DFT results

crystal; space group; method; distance to the next valence band of its spin [eV]
Co7(HPO4)4(PO4)2; P-1; r2SCAN+U; 0.01